Computed values

When Ba2RuSnO6 (P4/mmm) is calculated with MACE-MPA-0 (machine-learned potential) (remark: without LO-TO splitting), the highest zone-center phonon is 615 cm⁻¹.
When Rb2ZrCl2I4 (C2/m) is calculated with DFT (PBEsol) (remark: without LO-TO splitting), the highest zone-center phonon is 309 cm⁻¹.
When ordered ZrS1.5Te0.5 (P3m1, No. 156) is calculated with HSE06+D3(BJ) (remark: without LO-TO splitting), the highest zone-center phonon is 352 cm⁻¹.
When CaZrIr2 (P4/mmm, No. 123) ((001) in-plane biaxial strain of -3%) is calculated with HSE06 hybrid DFT (remark: without LO-TO splitting), the highest zone-center phonon is 266 cm⁻¹.
We ran HSE06 hybrid DFT on Au3AgZn2 (P4/mmm) (remark: doubtful: it relaxed to a cell whose proportions differ from the given one's by over 8%; without LO-TO splitting) and found that its highest zone-center phonon is 154 cm⁻¹.
When ZnRhF6 (R-3, No. 148) (+2.4% equibiaxial strain in (0001), other strain components zero) is calculated with DFT (PBEsol) (remark: without LO-TO splitting), the highest zone-center phonon is 595 cm⁻¹.
We ran r2SCAN+rVV10 on Sn2PtSe6 (P-3m1, No. 164) (remark: without LO-TO splitting) and found that its highest zone-center phonon is 263 cm⁻¹.
We ran HSE06 hybrid DFT on MoIr3 (P63/mmc, No. 194) (+1.5% equibiaxial strain in (0001), other strain components zero) (remark: without LO-TO splitting) and found that its highest zone-center phonon is 205 cm⁻¹.